Simulation summary

Compound  Symmetry  Case  Theory  Electron affinity [eV]
tetragonal AuInTe2 (001) surface  I-42m  thickness t = 6.9 Å  DFT-PBEsol  4.06